r²SCAN+rVV10 predicts that the single-layer Bi2Se3/ZrSiSe interface has an unrelaxed separation energy per unit area of 0.302 J/m², an interlayer distance of 3.08 Å, a work function Φ of the contact of 4.93 eV and a vacuum level shift on adding the 2D layer of 0.0616 eV.
r²SCAN+rVV10 gives the single-layer GaSe/W(110) interface (remark: the sheet didn't stay whole) an unrelaxed separation energy per unit area of 2.19 J/m², an interlayer distance of 2.39 Å, a work function Φ of the contact of 5.00 eV and a vacuum level shift on adding the 2D layer of -0.316 eV.
r²SCAN+rVV10 predicts that monolayer α-In2Se3 (octahedral In down) on CoSi2(111) (remark: the sheet didn't stay whole) has an unrelaxed separation energy per unit area of 1.26 J/m², an interlayer distance of 2.10 Å, a work function Φ of the contact of 5.22 eV and a vacuum level shift on adding the 2D layer of -1.20 eV.
r²SCAN+rVV10 gives the single-layer SnSe2/Os(10-10) interface (remark: the sheet didn't stay whole) an unrelaxed separation energy per unit area of 5.61 J/m², an interlayer distance of 1.65 Å, a work function Φ of the contact of 5.23 eV and a vacuum level shift on adding the 2D layer of 0.155 eV.
r²SCAN+rVV10 predicts that the single-layer PbI2/Ni(100) interface (remark: the sheet didn't stay whole) has an unrelaxed separation energy per unit area of 1.75 J/m², an interlayer distance of 2.23 Å, a work function Φ of the contact of 5.07 eV and a vacuum level shift on adding the 2D layer of -0.0656 eV.
r²SCAN+rVV10 gives the single-layer α-In2Se3 (tetrahedral In down)/VTe2 interface an unrelaxed separation energy per unit area of 0.239 J/m², an interlayer distance of 3.63 Å, a work function Φ of the contact of 4.83 eV and a vacuum level shift on adding the 2D layer of 1.37 eV.
r²SCAN+rVV10 gives the single-layer HfSe2/Ti(0001) interface (remark: the sheet didn't stay whole) an unrelaxed separation energy per unit area of 2.53 J/m², an interlayer distance of 2.07 Å, a work function Φ of the contact of 4.74 eV and a vacuum level shift on adding the 2D layer of 0.0447 eV.
r²SCAN+rVV10 predicts that the single-layer BiOI/Ta(111) interface (remark: the sheet didn't stay whole) has an unrelaxed separation energy per unit area of 1.72 J/m², an interlayer distance of 2.37 Å, a work function Φ of the contact of 3.91 eV and a vacuum level shift on adding the 2D layer of 0.560 eV.